Simulation summary

| compound | space group | functional | result |
|---|---|---|---|
| Sr3(SeO3)2I2 | C2 | DFT (r2SCAN) | mean Bader charge (Sr) 1.65 e; mean Bader charge (Se) 2.02 e; mean Bader charge (I) -0.76 e; mean Bader charge (O) -1.25 e |
| tetragonal Sr₂YbCu₂O₄Cl₂ | I4/mmm, tetragonal | r²SCAN+U | mean Bader charge (Sr) 1.60 e; mean Bader charge (Yb) 1.98 e; mean Bader charge (Cu) 0.87 e; mean Bader charge (O) -1.32 e; mean Bader charge (Cl) -0.82 e |
| triclinic RbPdI₂Br₆ | P1, triclinic | r²SCAN+rVV10 | mean Bader charge (Rb) 0.87 e; mean Bader charge (Pd) 0.65 e; mean Bader charge (I) 0.21 e; mean Bader charge (Br) -0.32 e |
| KNaAl2H8 | R-3m | DFT (r2SCAN) | mean Bader charge (K) 0.87 e; mean Bader charge (Na) 0.87 e; mean Bader charge (Al) 2.28 e; mean Bader charge (H) -0.79 e |
| tetragonal Mn₂Fe₄Ga₂C | P4/mmm, tetragonal | DFT (r2SCAN) | mean Bader charge (Mn) 0.75 e; mean Bader charge (Fe) 0.13 e; mean Bader charge (Ga) -0.23 e; mean Bader charge (C) -1.55 e |
| orthorhombic NiAl₆ | Cmcm, orthorhombic | DFT (r2SCAN) | mean Bader charge (Ni) -3.49 e; mean Bader charge (Al) 0.58 e |
| tetragonal Sr₂MgZn₃Si₄ | P-4m2, tetragonal | DFT (r2SCAN) | mean Bader charge (Sr) 1.37 e; mean Bader charge (Mg) 1.55 e; mean Bader charge (Zn) -0.06 e; mean Bader charge (Si) -1.03 e |
| orthorhombic AlSnF₅ | Immm, orthorhombic | DFT (r2SCAN) | mean Bader charge (Al) 2.65 e; mean Bader charge (Sn) 1.72 e; mean Bader charge (F) -0.87 e |
| ZrPdCuIn | F-43m | DFT (r2SCAN) | mean Bader charge (Zr) 1.58 e; mean Bader charge (Pd) -1.17 e; mean Bader charge (Cu) -0.52 e; mean Bader charge (In) 0.11 e |
| hexagonal ZrPtP | P-6m2, hexagonal | DFT (r2SCAN) | mean Bader charge (Zr) 1.82 e; mean Bader charge (Pt) -1.25 e; mean Bader charge (P) -0.57 e |
| cubic Mg₂Ni₂₁B₆ | Fm-3m, cubic | DFT (r2SCAN) | mean Bader charge (Mg) 1.61 e; mean Bader charge (Ni) -0.07 e; mean Bader charge (B) -0.29 e |
| triclinic Pd₈PtAu₃ | P-1, triclinic | DFT (r2SCAN) | mean Bader charge (Pd) 0.06 e; mean Bader charge (Pt) -0.17 e; mean Bader charge (Au) -0.11 e |
| orthorhombic Ca₃Pd₄Si₄ | Immm, orthorhombic | DFT (r2SCAN) | mean Bader charge (Ca) 1.44 e; mean Bader charge (Pd) -1.03 e; mean Bader charge (Si) -0.04 e |
| rhombohedral CoMoF₆ | R-3, rhombohedral | r²SCAN+U | mean Bader charge (Co) 1.60 e; mean Bader charge (Mo) 2.66 e; mean Bader charge (F) -0.71 e |
| β-TiCl₃ | - | r²SCAN+U+rVV10 | mean Bader charge (Ti) 1.89 e; mean Bader charge (Cl) -0.63 e |
| rhombohedral FeTa₃(PO₄)₆ | R3, rhombohedral | r²SCAN+U | mean Bader charge (Fe) 2.14 e; mean Bader charge (Ta) 3.18 e; mean Bader charge (P) 3.92 e; mean Bader charge (O) -1.47 e |
| C2H10N2S4W | P212121 | r²SCAN+rVV10 | mean Bader charge (N) -1.13 e; mean Bader charge (H) 0.32 e; mean Bader charge (W) 1.82 e; mean Bader charge (C) 0.29 e; mean Bader charge (S) -0.83 e |
| rhombohedral Sc₂Zn₁₅In₂ | R-3m, rhombohedral | DFT (r2SCAN) | mean Bader charge (Sc) 1.51 e; mean Bader charge (Zn) -0.18 e; mean Bader charge (In) -0.13 e |
| tetragonal Sc₂TaFe | P4mm, tetragonal | DFT (r2SCAN) | mean Bader charge (Sc) 1.05 e; mean Bader charge (Ta) -0.57 e; mean Bader charge (Fe) -1.52 e |
| Y2NiCu3Al4 | P-4m2 | DFT (r2SCAN) | mean Bader charge (Y) 1.71 e; mean Bader charge (Ni) -1.77 e; mean Bader charge (Cu) -2.10 e; mean Bader charge (Al) 1.17 e |
| K2BaSnTe4 | I-42m | r²SCAN+rVV10 | mean Bader charge (K) 0.79 e; mean Bader charge (Ba) 1.41 e; mean Bader charge (Sn) 0.76 e; mean Bader charge (Te) -0.94 e |
| monoclinic NaIn₃I₈ | C2/m, monoclinic | r²SCAN+rVV10 | mean Bader charge (Na) 0.86 e; mean Bader charge (In) 1.00 e; mean Bader charge (I) -0.48 e |
| Rh6BSb2 | C2/m | DFT (r2SCAN) | mean Bader charge (Rh) -0.27 e; mean Bader charge (B) 0.21 e; mean Bader charge (Sb) 0.72 e |
| orthorhombic Ti₂NbPt₃ | Imma, orthorhombic | DFT (r2SCAN) | mean Bader charge (Ti) 1.42 e; mean Bader charge (Nb) 1.05 e; mean Bader charge (Pt) -1.29 e |